| Compound | System | Functional | Remark | Result |
|---|---|---|---|---|
| elementary step AlHI2* + * → AlI2* + H* on Cu(111) | - | rev-vdW-DF2 | this method puts whole depositions too far uphill | ΔrE for separately adsorbed species 0.12 eV |
| elementary step CH3C(CH2)CH3* + * → CH3C(CH)CH3* + H* on Mo(110) | - | rev-vdW-DF2 | not checked against measurements | ΔrE for separately adsorbed species -0.40 eV |
| F-terminated TiN(111) (a full F monolayer on the sites of the next N layer) | reaction Mo(CO)6 → Mo(CO)5* + CO, 0.93 nm² of surface per supercell | RPBE//r2SCAN+rVV10 | not checked against measurements | E(adsorbed products) − E(separated reactants) 1.90 eV; ΔEr for non-interacting reactants going to non-interacting products 1.81 eV; energy of desorption of the volatile product -0.09 eV |
| α-cristobalite SiO2(101) with 4.9 single silanols per nm² | reaction O-SiH(NMe2)2* + H2O → O-SiH(NMe2)(OH)* + HNMe2 (co-reactant's ligand exchange; following O-H* + SiH(NMe2)3 → O-SiH(NMe2)2* + HNMe2; the grafted Si is bonded to one O of the surface), 1.63 nm² cell | rev-vdW-DF2//r2SCAN+rVV10 | not checked against measurements; other bonds change too | energy change on going from the separated reactants to the separated products -0.35 eV |
| formation of SiFI2* and an adsorbed fluorine atom from SiF2I2* on silicon-terminated C49-type TiSi2(021) (Miller indices for a < c < b) | - | optB88-vdW//rev-vdW-DF2 | not checked against measurements | ΔrE for separately adsorbed species -0.60 eV |
| bare Ru(0001) | reaction HfCp2Cl2 → Hf(C5H5)2Cl* + Cl* (HfCp2Cl2 = dichlorobis(cyclopentadienyl)hafnium) at a full inhibitor layer of butanethiol (bound by BuSH → C4H9S* + ½ H2; 5.7 per nm²), less one molecule per cell,, 1.57 nm² cell | r2SCAN+rVV10 | not checked against measurements; a product has no bond to the surface, and might desorb | E(adsorbed products) − E(separated reactants) 0.40 eV |
| otherwise uncovered silicon (001) surface with 2×1 periodicity | reaction H* + H* → H2(g) (recombinative desorption) at the two atoms of one dimer (Ge-H and Ge-H), slab model with a 2.36 nm² lateral cell | RPBE//r2SCAN+rVV10 | not checked against measurements; other bonds change too; the surface rearranged as it relaxed | ΔE_rxn (separated products) 0.81 eV; reaction energy to the adsorbed products, before desorption 0.84 eV; energy required to desorb the gaseous product -0.02 eV |
| surface step CH2CCH2* + O* → CH2CCH* + OH* on the (211) face of iridium | - | RPBE//rev-vdW-DF2 | not checked against measurements | ΔrE for separately adsorbed species 0.09 eV |
| Si(100)-(2×1), with one F on each dimer atom | etch step (*Si)2(*SiF)SiF + H(g) → (*Si)2SiHF + *SiF• (H• breaking the Si-Si dimer bond), 1.18 nm² cell | rev-vdW-DF2//r2SCAN+rVV10 | not checked against measurements | ΔE from the separated reactants to the product -1.50 eV |
| reaction Ti(N(CH3)2)2Cl* → Ti(N(CH3)2)2* + Cl* on Al-terminated Al3Ti(110) | - | r2SCAN+rVV10//rev-vdW-DF2 | this method puts whole depositions too far uphill; may include the slab's own magnetism | ΔrE for separately adsorbed species 0.32 eV |
| C–C bond cleavage (C2* → 2 C*) on the Si-terminated (10-12) surface of NbSi2 | - | rev-vdW-DF2 | not checked against measurements | ΔrE for separately adsorbed species 0.29 eV |
| surface reaction C2H5(a) → C2H4(a) + H(a) on the Al termination of θ-CuAl2(001) in the presence of preadsorbed O (10.9 atoms per nm²) | slab area 1.46 × 10⁻¹⁴ cm² per cell | RPBE//rev-vdW-DF2 | not checked against measurements; the surface itself rearranges; an adsorbed state may be short-lived; the layer rearranges into a higher form than its reference, and a lower one may exist; the layer has a lower arrangement that the search missed; may include a further rebuilding of the surface | ΔrE for separately adsorbed species 1.44 eV |
| otherwise Cl-passivated Ge(001)-2×1 surface | reaction H* + H* → H2(g) (recombinative desorption) at the two atoms of one dimer (Ge-H and Ge-H), slab model with a 2.56 nm² lateral cell | rev-vdW-DF2//r2SCAN+rVV10 | not checked against measurements | ΔE_rxn (separated products) 0.94 eV; reaction energy to the adsorbed products, before desorption 0.84 eV; energy required to desorb the gaseous product 0.10 eV |
| non-crystalline HfO2 with 6.7 surface OH groups per square nanometer | reaction O-H* + B2H6 → O-B2H5* + H2, 1.19 nm² of surface per supercell | optB88-vdW//r2SCAN+rVV10 | not checked against measurements; one patch of a glass that a learned potential made; other bonds change too | E(adsorbed products) − E(separated reactants) -0.73 eV; ΔEr for non-interacting reactants going to non-interacting products -0.63 eV; energy of desorption of the volatile product 0.10 eV |
| elementary step SiFI3* → SiFI2* + I* on the Ni-terminated (100) surface of δ-Ni2Si (axes b < a < c) | - | rev-vdW-DF2 | not checked against measurements | ΔrE for separately adsorbed species -2.12 eV |
| amorphous Hf2Si2O5N2 network | reaction Si-N + H2O → Si-OH + H-N of one molecule with one Si-N bond, at one 1.69 Å bond picked as typical, with the attacked Si bonded to 3 O and 1 N, and the leaving N to 2 Si and 1 Hf at angles of 121° and 139° to the bond | PBE0-D3(BJ) on r2SCAN+rVV10 geometries | the same calculation in r2SCAN+rVV10 missed its lab check on reaction energies; a learned potential made the glass; other bonds change too; the search is unsure in glasses with a metal; the attacked bond doesn't fully break | energy of the product minus that of the free molecule plus the empty glass 0.36 eV |
| reaction Ta(N(CH3)2)3N* → Ta(N(CH3)2)3* + N* on N-terminated ε-TaN(10-11) | - | rev-vdW-DF2 | this method puts whole depositions too far uphill | ΔrE for separately adsorbed species 0.71 eV |
| elementary step CH3CH2CH* + * → CH3CH2C* + H* on Ni(111) | - | optB88-vdW//rev-vdW-DF2 | not checked against measurements | ΔrE for separately adsorbed species -0.61 eV |
| the reaction CH3CH2CH2C* → CH3CH2CHC* + H* on Rh(111) | - | optB88-vdW//rev-vdW-DF2 | not checked against measurements | ΔrE for separately adsorbed species 0.12 eV |
| the reaction CCHC* → CCC* + H* on Al-terminated Al3Ta(110) | - | rev-vdW-DF2 | not checked against measurements | ΔrE for separately adsorbed species 0.07 eV |
| reaction Pt(acac)* + H* → Pt* + Hacac* on Pt(111) | Hacac: acetylacetone (enol), acac: acetylacetonate | r2SCAN+rVV10//rev-vdW-DF2 | this method puts whole depositions too far uphill | ΔrE for separately adsorbed species 0.17 eV |
| the reaction MoCl4* → MoCl3* + Cl* on Si-terminated tetragonal MoSi2(112) | - | rev-vdW-DF2 | this method puts whole depositions too far uphill | ΔrE for separately adsorbed species -2.12 eV |
| non-crystalline Ta2O5 with 4.7 surface OH groups per square nanometer | reaction O-[C5H13O2Si]* + MoO2Cl2 → O-MoO2Cl* + [C5H13O2Si]Cl at a full inhibitor layer of trimethoxy(propyl)silane (bound by Si(nPr)(OMe)3 + H* → SiC5H13O2* + CH4O; 1.6 per nm²), less one molecule per cell,, 1.27 nm² of surface per supercell | HSE06-D3(BJ)//r2SCAN+rVV10 | not checked against measurements; one patch of a glass that a learned potential made; the separated products may be too high; the slab has a lower form | ΔEr for non-interacting reactants going to non-interacting products 0.56 eV |
| the reaction CCHCHCHC* → CCHCHCC* + H* on Al/Ir-terminated IrAl(110) | - | r2SCAN+rVV10//rev-vdW-DF2 | not checked against measurements | ΔrE for separately adsorbed species 0.67 eV |